Simulation summary

| compound | space group | functional | result | measured |
|---|---|---|---|---|
| Zr2Ga | I4/mcm | r²SCAN | theoretical density 6.86 g/cm3; decomposition energy ΔEd (compound minus competing phases) -13 meV atom⁻¹; crystal binding energy relative to isolated atoms 5.27 eV per atom; density of states at the Fermi level 0.85 per eV per atom | - |
| BeHI | P212121 | r2SCAN+rVV10 | theoretical density 4.00 g/cm3; decomposition energy ΔEd (compound minus competing phases) 30 meV atom⁻¹; crystal binding energy relative to isolated atoms 2.91 eV per atom | - |
| WO3 | Ima2 | r²SCAN | theoretical density 7.07 g/cm3; decomposition energy ΔEd (compound minus competing phases) 10 meV atom⁻¹; crystal binding energy relative to isolated atoms 6.41 eV per atom | WO3 (P21/c): density 7.16 g/cm³ (specific gravity), cohesive energy 2439.8 kJ/mol (enthalpy of atomisation at 298.15 K) |
| TiNbCN | R3m | r²SCAN | theoretical density 6.65 g/cm3; crystal binding energy relative to isolated atoms 7.11 eV per atom; density of states at the Fermi level 0.385 per eV per atom | - |
| Zn2In2N3F | P-4m2 | r2SCAN+rVV10 | theoretical density 6.25 g/cm3; decomposition energy ΔEd (compound minus competing phases) 18 meV atom⁻¹; crystal binding energy relative to isolated atoms 3.56 eV per atom | - |
| Ba5Ta4S15 | C2/m | r2SCAN+rVV10 | theoretical density 5.39 g/cm3; decomposition energy ΔEd (compound minus competing phases) -6 meV atom⁻¹; crystal binding energy relative to isolated atoms 5.54 eV per atom | - |
| KAlF4 | P4/mbm | r²SCAN | theoretical density 3.03 g/cm3; decomposition energy ΔEd (compound minus competing phases) -4 meV atom⁻¹; crystal binding energy relative to isolated atoms 4.97 eV per atom | - |
| Ba(ClO2)2 | Imm2 | r²SCAN | theoretical density 3.47 g/cm3; decomposition energy ΔEd (compound minus competing phases) 458 meV atom⁻¹; crystal binding energy relative to isolated atoms 3.11 eV per atom | - |
| SrGe2B2O8 | Pnma | r²SCAN | theoretical density 4.13 g/cm3; decomposition energy ΔEd (compound minus competing phases) 6 meV atom⁻¹; crystal binding energy relative to isolated atoms 5.85 eV per atom | - |
| TiFeRh2 | Fm-3m | r²SCAN | theoretical density 9.22 g/cm3; decomposition energy ΔEd (compound minus competing phases) 85 meV atom⁻¹; crystal binding energy relative to isolated atoms 5.59 eV per atom; density of states at the Fermi level 1.05 per eV per atom | - |
| BaHfS3 | P63mc | r²SCAN | theoretical density 5.33 g/cm3; decomposition energy ΔEd (compound minus competing phases) 60 meV atom⁻¹; crystal binding energy relative to isolated atoms 5.53 eV per atom | - |
| NiSn2 | I4/mcm | r²SCAN | theoretical density 8.73 g/cm3; decomposition energy ΔEd (compound minus competing phases) 114 meV atom⁻¹; crystal binding energy relative to isolated atoms 3.75 eV per atom; density of states at the Fermi level 0.43 per eV per atom | - |
| Zn2Sn4As5 | P-3m1 | r2SCAN+rVV10 | theoretical density 6.64 g/cm3; decomposition energy ΔEd (compound minus competing phases) 101 meV atom⁻¹; crystal binding energy relative to isolated atoms 3.06 eV per atom; density of states at the Fermi level 0.32 per eV per atom | - |
| CuCrS2 | R3m | r²SCAN | theoretical density 4.57 g/cm3; decomposition energy ΔEd (compound minus competing phases) 10 meV atom⁻¹; crystal binding energy relative to isolated atoms 4.09 eV per atom | - |
| CaAl2B6 | Pbam | r²SCAN | theoretical density 3.07 g/cm3; decomposition energy ΔEd (compound minus competing phases) 125 meV atom⁻¹; crystal binding energy relative to isolated atoms 5.40 eV per atom; density of states at the Fermi level 0.12 per eV per atom | - |
| La3O4Cl | P4/mmm | r²SCAN | theoretical density 5.49 g/cm3; decomposition energy ΔEd (compound minus competing phases) 58 meV atom⁻¹; crystal binding energy relative to isolated atoms 6.62 eV per atom | - |
| YAgTe2 | P3m1 | r2SCAN+rVV10 | theoretical density 5.99 g/cm3; decomposition energy ΔEd (compound minus competing phases) 31 meV atom⁻¹; crystal binding energy relative to isolated atoms 4.18 eV per atom | density 6.6 g/cm³ (trigonal, CuScS2 type, X-ray) |
| LiPd2H | I4/mmm | PBEsol | theoretical density 8.58 g/cm3; density of states at the Fermi level 0.33 per eV per atom | - |
| Na2Pd3In | R-3m | r²SCAN | theoretical density 6.93 g/cm3; decomposition energy ΔEd (compound minus competing phases) -38 meV atom⁻¹; crystal binding energy relative to isolated atoms 3.18 eV per atom; density of states at the Fermi level 0.34 per eV per atom | - |
| Ge2Se3Cl2 | Amm2 | rev-vdW-DF2 | theoretical density 3.91 g/cm3 | - |
| YC2 | Cmcm | r²SCAN | theoretical density 5.13 g/cm3; crystal binding energy relative to isolated atoms 6.78 eV per atom; density of states at the Fermi level 0.152 per eV per atom | YC2 (CaC2 type, I4/mmm): density 4.528 g/cm³; YC2 (tetragonal, I4/mmm): cohesive energy 6.81 eV per atom (atomization energy from thermochemical data at 298 K) |
| WNi4P16 | C2/c | r²SCAN | theoretical density 4.99 g/cm3; decomposition energy ΔEd (compound minus competing phases) 12 meV atom⁻¹; crystal binding energy relative to isolated atoms 4.16 eV per atom; density of states at the Fermi level 0.39 per eV per atom | - |
| Cs2C2 | Immm | r2SCAN+rVV10 | theoretical density 3.51 g/cm3; decomposition energy ΔEd (compound minus competing phases) 229 meV atom⁻¹; crystal binding energy relative to isolated atoms 4.07 eV per atom | - |
| Li2GeWO6 | R3 | PBEsol | theoretical density 6.42 g/cm3 | - |